vacuum-separated HfO2 (011) slab containing 8 cation planes and constructed from the nonpolar orthorhombic structure (space group Pbcn), hkl relative to a 4.9 Å × 5.7 Å × 5.2 Å cell, unpassivated | one-shot HSE06 on r2SCAN+rVV10 orbitals and geometries (remark: this method missed its lab check; the k-mesh can miss a band edge) | ionisation potential from the bulk valence band maximum averaged over the two faces 8.77 eV
antipolar Pbca ZrO2 (211) slab in vacuum (5 cation layers), orientation referred to a 10.1 Å × 5.3 Å × 5.1 Å cell, in-plane strain εxx = εyy = -1.5%, uncovered faces | one-shot HSE06 on r2SCAN+rVV10 orbitals and geometries (remark: not checked against measurements; the k-mesh can miss a band edge) | average ionization potential of the two surfaces 7.92 eV | mean of the top- and bottom-surface EAs 2.71 eV | calculated E_gap (counting any surface states) 5.21 eV
vacuum-separated Hf0.5Zr0.5O2 (001) slab containing 6 cation planes and constructed from the non-centrosymmetric orthorhombic structure (space group Pca2_1), c-axis bulk polarization, alternating hafnium and zirconium planes, uncovered surfaces, face polarity assigned as cut | HSE06 on r2SCAN+rVV10 geometries (remark: not checked against measurements; the film left that phase as it relaxed, and what it became depends on the search; the k-mesh can miss a band edge) | ionization potential (IP) on the positive-polarization side 8.02 eV | ionisation energy I of the surface with negative bound charge 8.07 eV | EA (positive polar face) 2.86 eV | electron affinity (EA) on the face with negative polarisation charge 2.91 eV | calculated E_gap (counting any surface states) 5.16 eV